* wurtzite magnesium telluride, neutral missing Mg atom, 36-atom supercell at -0.75% (0001) epitaxial strain: PBEsol+D3 (remark: doubtful) net spin moment of the cell 1.999 μB
* Nb4VS8 in P63/mmc, neutral missing Nb atom (site 2 of 2), 26 atoms/cell: GGA-PBEsol net spin moment of the cell 2.619 μB, largest spin moment on one atom 1.221 μB
* NiN2O6 in Pa-3, neutral missing Ni atom, 36 atoms/cell: GGA-PBE net spin moment of the cell 3.999 μB, largest spin moment on one atom 1.179 μB
* Li2InAlS4 in I-4, neutral missing Li atom (site 2 of 2), 32 atoms/cell: GGA-PBEsol net spin moment of the cell 0.998 μB, largest spin moment on one atom 0.122 μB